{"formula": "tetragonal cesium rubidium cadmium chloride (CsRbCdCl₄)", "sg": "I4mm", "xc": "r2SCAN+rVV10", "absolute value of the nuclear quadrupole coupling constant of rubidium [MHz]": 2.44, "maximum rubidium nuclear quadrupole resonance (NQR) frequency [MHz]": 1.22, "EFG V_zz (Cd) [×10²¹ V/m²]": -3.63, "Cd quadrupolar asymmetry parameter η_Q": 0.00}
{"formula": "tetragonal intermetallic MgCo₄Sn₆", "sg": "I4̄2m", "xc": "DFT (r2SCAN)", "absolute value of the nuclear quadrupole coupling constant of cobalt [MHz]": 25.3, "maximum cobalt nuclear quadrupole resonance (NQR) frequency [MHz]": 5.35}
{"formula": "hexagonal Al₃AuCuNiZr₃", "sg": "P6̄", "xc": "DFT (r2SCAN)", "absolute value of the nuclear quadrupole coupling constant of nickel [MHz]": 9.93, "maximum nickel nuclear quadrupole resonance (NQR) frequency [MHz]": 4.97, "EFG V_zz (Cu) [×10²¹ V/m²]": -3.97, "Cu quadrupolar asymmetry parameter η_Q": 0.00, "absolute value of the nuclear quadrupole coupling constant of copper [MHz]": 21.1, "maximum copper nuclear quadrupole resonance (NQR) frequency [MHz]": 10.6}
{"formula": "D019 Mn3Ga", "sg": "P63/mmc", "xc": "DFT (r2SCAN)", "absolute value of the nuclear quadrupole coupling constant of gallium [MHz]": 3.74, "maximum gallium nuclear quadrupole resonance (NQR) frequency [MHz]": 2.06}
{"formula": "trigonal rubidium calcium lanthanum bromide (RbCaLaBr₆)", "sg": "P3̄1c", "xc": "r2SCAN+rVV10", "absolute value of the nuclear quadrupole coupling constant of calcium [MHz]": 0.115, "maximum calcium nuclear quadrupole resonance (NQR) frequency [MHz]": 0.025, "EFG V_zz (La) [×10²¹ V/m²]": 0.83, "La quadrupolar asymmetry parameter η_Q": 0.00, "absolute value of the nuclear quadrupole coupling constant of lanthanum [MHz]": 4.11, "maximum lanthanum nuclear quadrupole resonance (NQR) frequency [MHz]": 0.881}
{"formula": "C20H24BrNO3", "sg": "P1", "xc": "r2SCAN+rVV10", "absolute value of the nuclear quadrupole coupling constant of bromine [MHz]": 545, "maximum bromine nuclear quadrupole resonance (NQR) frequency [MHz]": 273}
{"formula": "monoclinic intermetallic Ca₂MnRh₂", "sg": "C2/c", "xc": "DFT (r2SCAN)", "absolute value of the nuclear quadrupole coupling constant of manganese [MHz]": 38.7, "maximum manganese nuclear quadrupole resonance (NQR) frequency [MHz]": 11.1, "EFG V_zz (Rh) [×10²¹ V/m²]": -6.12, "Rh quadrupolar asymmetry parameter η_Q": 0.28}
{"formula": "orthorhombic Al₂CaSe₂S₂", "sg": "Cccm", "xc": "DFT (r2SCAN)", "absolute value of the nuclear quadrupole coupling constant of aluminum [MHz]": 4.47, "maximum aluminum nuclear quadrupole resonance (NQR) frequency [MHz]": 1.32, "EFG V_zz (Se) [×10²¹ V/m²]": -10.8, "Se quadrupolar asymmetry parameter η_Q": 0.70, "EFG V_zz (S) [×10²¹ V/m²]": -4.31, "S quadrupolar asymmetry parameter η_Q": 0.89}
{"formula": "orthorhombic strontium calcium palladium silicide (SrCaPdSi₃)", "sg": "Fmmm", "xc": "DFT (r2SCAN)", "absolute value of the nuclear quadrupole coupling constant of calcium [MHz]": 0.749, "maximum calcium nuclear quadrupole resonance (NQR) frequency [MHz]": 0.149, "EFG V_zz (Pd) [×10²¹ V/m²]": 15.2, "Pd quadrupolar asymmetry parameter η_Q": 0.02, "absolute value of the nuclear quadrupole coupling constant of palladium [MHz]": 243, "maximum palladium nuclear quadrupole resonance (NQR) frequency [MHz]": 72.9}
{"formula": "CsReF8", "sg": "P4/nmm", "xc": "DFT (r2SCAN)", "absolute value of the nuclear quadrupole coupling constant of rhenium [MHz]": 1121, "maximum rhenium nuclear quadrupole resonance (NQR) frequency [MHz]": 336}
{"formula": "CaY3Co", "sg": "C2/m", "xc": "DFT (r2SCAN)", "absolute value of the nuclear quadrupole coupling constant of cobalt [MHz]": 29.0, "maximum cobalt nuclear quadrupole resonance (NQR) frequency [MHz]": 5.89}
{"formula": "ScPd4Ga", "sg": "C2/m", "xc": "DFT (r2SCAN)", "absolute value of the nuclear quadrupole coupling constant of gallium [MHz]": 5.97, "maximum gallium nuclear quadrupole resonance (NQR) frequency [MHz]": 3.27}
{"formula": "InCrZrS3", "sg": "Cmcm", "xc": "DFT (r2SCAN)", "absolute value of the nuclear quadrupole coupling constant of chromium [MHz]": 6.57, "maximum chromium nuclear quadrupole resonance (NQR) frequency [MHz]": 3.38, "EFG V_zz (Zr) [×10²¹ V/m²]": 4.14, "Zr quadrupolar asymmetry parameter η_Q": 0.25, "absolute value of the nuclear quadrupole coupling constant of zirconium [MHz]": 17.6, "maximum zirconium nuclear quadrupole resonance (NQR) frequency [MHz]": 5.22}
{"formula": "monoclinic LaTiP₂O₈", "sg": "C2", "xc": "r2SCAN+U", "absolute value of the nuclear quadrupole coupling constant of titanium [MHz]": 23.3, "maximum titanium nuclear quadrupole resonance (NQR) frequency [MHz]": 4.56, "EFG V_zz (P) [×10²¹ V/m²]": 0.88, "P quadrupolar asymmetry parameter η_Q": 0.87}
{"formula": "trigonal intermetallic SrAu₂Zn₂In", "sg": "P3̄m1", "xc": "DFT (r2SCAN)", "absolute value of the nuclear quadrupole coupling constant of zinc [MHz]": 19.4, "maximum zinc nuclear quadrupole resonance (NQR) frequency [MHz]": 5.81, "EFG V_zz (In) [×10²¹ V/m²]": 3.59, "In quadrupolar asymmetry parameter η_Q": 0.00, "absolute value of the nuclear quadrupole coupling constant of indium [MHz]": 67.1, "maximum indium nuclear quadrupole resonance (NQR) frequency [MHz]": 11.2}
{"formula": "MgHgZnF6", "sg": "P-31c", "xc": "DFT (r2SCAN)", "absolute value of the nuclear quadrupole coupling constant of zinc [MHz]": 4.91, "maximum zinc nuclear quadrupole resonance (NQR) frequency [MHz]": 1.47, "EFG V_zz (F) [×10²¹ V/m²]": -6.90, "F quadrupolar asymmetry parameter η_Q": 0.93}